First-principles data

r2SCAN predicts that the point defect $\mathrm{Cu_{i}}$ in β-MoSi$_{2}$ (remark: may be far off, from a poor partition) has a Q$_{Bader}$(Cu), q = +1 of -1.94 e.

r2SCAN gives Cu on Ta's site in Ta3N5 [Cmcm] (on the 8f site with 6 N neighbours at a mean 2.09 Å) a Q$_{Bader}$(Cu), q = +2 of 1.09 e, a Q$_{Bader}$(Cu), q = +1 of 1.02 e, a Q$_{Bader}$(Cu), q = -3 of 1.03 e and a Q$_{Bader}$(Cu), q = -4 of 0.81 e.

r2SCAN+rVV10 gives a top Cu atom (originally bonded to 4 Cl) carrying 2 acac (the surface has 2 Cl fewer) on CuCl$_{2}$(001) facet (1.67 nm² cell) (remark: a lower magnetic state may exist; a state is an ion pair, not a neutral adsorbed molecule; a state may be metastable; an electron also moves, which the equation doesn't show; its electronic state is in doubt) a Bader charge q of the copper atom of 1.32 e, a total Bader charge of the ligands of -0.52 e, an outward displacement Δz of the copper atom of 4.11 Å and a residual coordination number of the Cu atom to the surface of 0.0.

r2SCAN predicts that the point defect $\mathrm{Cu_{Li}}$ in ferroelectric LiTaO$_{3}$ has a Q$_{Bader}$(Cu), q = +4 of 1.55 e, a Q$_{Bader}$(Cu), q = +3 of 1.50 e, a Q$_{Bader}$(Cu), q = +2 of 1.46 e, a Q$_{Bader}$(Cu), q = +1 of 1.25 e and a Q$_{Bader}$(Cu), q = 0 of 0.80 e.

r2SCAN+rVV10 gives the point defect $\mathrm{Cu_{i}}$ in gamma-InSe [R3m] a Q$_{Bader}$(Cu), q = +1 of 0.44 e.

r2SCAN predicts that the point defect $\mathrm{Cu_{Zr}}$ in baddeleyite (ZrO$_{2}$) (remark: this charge state isn't settled) has a Q$_{Bader}$(Cu), q = -1 of 1.45 e.

r2SCAN+rVV10 predicts that the point defect $\mathrm{Cu_{i}}$ in cubic GaSb (remark: the guest may have taken a host atom's site) has a Q$_{Bader}$(Cu), q = -1 of -0.07 e.

r2SCAN predicts that the point defect $\mathrm{Cu_{i}}$ in paratellurite (TeO$_{2}$) has a Q$_{Bader}$(Cu), q = +3 of 1.13 e, a Q$_{Bader}$(Cu), q = +2 of 1.08 e, a Q$_{Bader}$(Cu), q = +1 of 0.76 e and a Q$_{Bader}$(Cu), q = -1 of 0.57 e.

r2SCAN+rVV10 gives the added Cu atom (originally bonded to 3 Cu) carrying 2 tfac (tfac = trifluoroacetylacetonate) on Cu(111) slab with an adatom (1.37 nm² cell) (remark: a state may be metastable; crowded by its periodic images) a Bader charge q of the copper atom of 0.67 e, a total Bader charge of the ligands of -1.46 e, an outward displacement Δz of the copper atom of 0.09 Å, a shortest Cu–surface bond length of 2.39 Å and a residual coordination number of the Cu atom to the surface of 3.

r2SCAN+rVV10 predicts that the point defect $\mathrm{Cu_{i}}$ in trigonal Te [P3$_{1}$21] has a Q$_{Bader}$(Cu), q = +1 of 0.25 e.

r2SCAN predicts that the point defect $\mathrm{Cu_{i}}$ in c-Si (remark: may be far off, from a poor partition) has a Q$_{Bader}$(Cu), q = +1 of 0.21 e and a Q$_{Bader}$(Cu), q = 0 of 0.06 e.

r2SCAN gives Cu on Sn's site in rutile SnO2 [P42/mnm] a Q$_{Bader}$(Cu), q = +1 of 1.57 e, a Q$_{Bader}$(Cu), q = 0 of 1.56 e and a Q$_{Bader}$(Cu), q = -1 of 1.54 e.

r2SCAN+rVV10 gives a top Cu atom (originally bonded to 1 O) carrying 1 HCOO (the surface has 1 H on its O atoms) on clean Cu$_{2}$O(111) surface (1.24 nm² cell) a Bader charge q of the copper atom of 0.60 e, a total Bader charge of the ligands of -0.68 e, an outward displacement Δz of the copper atom of 0.44 Å, a shortest Cu–surface bond length of 1.85 Å and a residual coordination number of the Cu atom to the surface of 1.

r2SCAN predicts that Cu on Ti's site in rutile TiO2 [P42/mnm] has a Q$_{Bader}$(Cu), q = -1 of 1.54 e, a Q$_{Bader}$(Cu), q = -2 of 1.33 e and a Q$_{Bader}$(Cu), q = -3 of 1.07 e.

r2SCAN predicts that the point defect $\mathrm{Cu_{C}}$ in cubic diamond (C) has a Q$_{Bader}$(Cu), q = +2 of 0.71 e, a Q$_{Bader}$(Cu), q = 0 of 0.67 e, a Q$_{Bader}$(Cu), q = -1 of 0.63 e and a Q$_{Bader}$(Cu), q = -2 of 0.55 e.

r2SCAN+rVV10 gives the point defect $\mathrm{Cu_{i}}$ in zinc-blende InP a Q$_{Bader}$(Cu), q = +1 of 0.28 e.

r2SCAN gives Cu on In's site in wurtzite InN [P63mc] a Q$_{Bader}$(Cu), q = +2 of 0.81 e, a Q$_{Bader}$(Cu), q = +1 of 1.09 e and a Q$_{Bader}$(Cu), q = 0 of 1.05 e.

r2SCAN predicts that interstitial Cu in cubic Sc2O3 [Ia-3] (remark: the guest may have taken a host atom's site) has a Q$_{Bader}$(Cu), q = -1 of -0.33 e.

r2SCAN gives the point defect $\mathrm{Cu_{Al}}$ in CuAu-ordered GaAlAs$_{2}$ (an ordered alloy) a Q$_{Bader}$(Cu), q = 0 of 0.30 e and a Q$_{Bader}$(Cu), q = -2 of 0.21 e.

r2SCAN predicts that Cu on Ge's site in diamond-cubic Ge [Fd-3m] has a Q$_{Bader}$(Cu), q = -1 of -0.12 e, a Q$_{Bader}$(Cu), q = -2 of -0.13 e and a Q$_{Bader}$(Cu), q = -3 of -0.16 e.

r2SCAN predicts that the point defect $\mathrm{Cu_{Si}}$ in zinc-blende SiC has a Q$_{Bader}$(Cu), q = 0 of 0.69 e, a Q$_{Bader}$(Cu), q = -1 of 0.67 e and a Q$_{Bader}$(Cu), q = -2 of 0.61 e.